First-principles data

When a neutral Ta-on-Si antisite defect (Ta_Si) in Ta2SiGe [No. 25] (32-atom cell) is calculated with r2SCAN, the mean outward shift of the defect site's first shell of neighbours is 0.024 Å and the largest shift of a host atom is 0.243 Å.

When Ca2RuIrO6 [No. 12] is calculated with optB88-vdW (remark: doubtful), the energy of formation is -2.14 eV/atom.

We ran WC on the Cs2SCl4Br2(101) surface [No. 139] (11.9 Å film) and found that its electron affinity is 3.84 eV.

We ran HSE06 on BiGaO3 [No. 14] and found that its energy of formation is -1.49 eV/atom.